Calculated properties

Within r²SCAN+rVV10, ReTe<sub>2</sub> in F-43m, #216 (remark: without LO-TO splitting) is found to have a top zone-centre optical mode of 262 cm^-1.
Within r2SCAN meta-GGA, Y<sub>2</sub>TlO<sub>2</sub> in I4/mmm, #139 is found to have an atomic volume of 20.6 A^3/atom.
GaS in C2/m, #12 was studied in r²SCAN+rVV10, where its enthalpy of formation equals -0.74 eV per atom. When GaS (P63/mmc) is measured, the formation enthalpy is -50 kcal/mol (298 K).
Cd<sub>9</sub>Au<sub>2</sub>Ti<sub>2</sub> in I4/mmm, #139 was studied in r²SCAN+rVV10, from the Fermi surface, where its mean intraband plasma frequency equals 5.96 eV.
Within r2SCAN meta-GGA, LuAu2Si2 in I4/mmm is found to have an enthalpy of formation of -0.48 eV per atom.
SnPdRhLi in F-43m, #216 was studied in r2SCAN meta-GGA, where its mass density equals 9.29 g/cm^3, its cohesive energy equals 4.20 eV per atom and its D(E<sub>F</sub>) equals 0.483 per eV per atom.
α-HfNI (start: r²SCAN) was studied in G0W0@r²SCAN, where its smallest direct energy gap from single-shot GW with r²SCAN orbitals and eigenvalues equals 3.29 eV and its ΔE<sub>g</sub> (direct minus fundamental, G0W0 from r²SCAN) equals 0.00 eV.
Within HSE06 hybrid DFT, CaBi2Br2 in P-3m1 is found to have a theoretical band gap of 1.00 eV.